Calculated properties

| crystal | space group | system | method | remark | result |
|---|---|---|---|---|---|
| Ti2TaNbRu4 | P4/mmm | - | PET-OMat-S (machine-learned potential) | - | lowest optical phonon at the zone centre (negative if imaginary) 116.2 cm⁻¹ |
| ZrMoSe4 | - | two-dimensional (2D) nanosheet, uniaxial strain of +1% in the sheet plane, transverse to the shortest primitive vector | GFN1-xTB (tight binding) | - | energy relative to the unstrained cell 0.441 meV/atom; uniaxial stress, positive in tension 0.489 N/m |
| CoPd4Al2 | Pnma | - | PBE | - | net moment 0.24 μB/atom |
| TiAl | P4/nmm | - | LDA | - | volume 15.6 Å³/atom |
| alpha-AlPO4 | - | +2% biaxial strain in (0001), no Poisson relaxation | PBE | - | calculated smallest direct gap 5.557 eV |
| W3SnS5Se3 | P3m1 | - | GFN1-xTB (tight binding) | doubtful: it relaxed to a cell whose proportions differ from the given one's by over 8% | volume 17.8 Å³/atom |
| Na3Au2 | P4/mmm | at 2 gigapascals | PBEsol | - | density of states within about 0.2 eV of the Fermi level 0.226 states/eV per atom |
| SnGeTe2 | R-3m | under uniaxial strain of +2% in the [11-20] direction, other dimensions fixed | PET-OMat-S (machine-learned potential) | - | energy relative to the unstrained cell 2.642 meV/atom; uniaxial stress, positive in tension 1.407 GPa |